{"formula": "tetragonal K2BaTa2O7", "sg": "No. 139", "xc": "r²SCAN+SOC", "volume [Å³ per atom]": 15}
{"formula": "orthorhombic K2PdTe2", "sg": "No. 71", "xc": "r2SCAN", "calculated band gap [eV]": 0.7}
{"formula": "monoclinic In4TeSe2S", "sg": "No. 8", "xc": "LDA", "volume [Å³ per atom]": 28}
{"formula": "tetragonal MgIn2GeN4", "sg": "No. 121", "xc": "PBEsol", "remark": "doubtful", "static dielectric constant": 12}
{"formula": "chalcopyrite CuInTe2", "lab value": "formation enthalpy -107.1 kJ/mol", "xc": "PET-OMAD-S (machine-learned potential)", "formation energy [eV per atom]": -0.2}
{"formula": "Ba4Zn2Bi3P", "sg": "Cm", "xc": "EV93", "electron effective mass [electron masses]": 0.80}
{"formula": "monoclinic Ag3BiS4", "sg": "No. 12", "xc": "PBEsol", "remark": "without LO-TO splitting", "highest zone-center phonon [cm⁻¹]": 275}
{"formula": "orthorhombic Mg2Zn2S3Te", "sg": "No. 38", "case": "under 3 GPa pressure", "xc": "HSE06", "volume [Å³ per atom]": 23}
{"formula": "gamma′-Ni3Al", "sg": "Pm-3m", "xc": "r2SCAN", "remark": "without LO-TO splitting", "highest zone-center phonon [cm⁻¹]": 345}
{"formula": "rhombohedral Mn", "sg": "No. 166", "case": "under 5 GPa pressure", "xc": "SCAN", "density of states within about 0.2 eV of the Fermi level [states/eV per atom]": 1.227, "mean Fermi velocity [10⁵ m/s]": 2.998}
{"formula": "tetragonal BaPtIn3", "sg": "No. 107", "xc": "PBEsol", "formation energy [eV per atom]": -0.6}
{"formula": "trigonal Sr3Se2Te", "sg": "No. 164", "case": "lattice fixed to that of Ba3Se2Te", "xc": "HSE06", "calculated smallest direct gap [eV]": 2.696}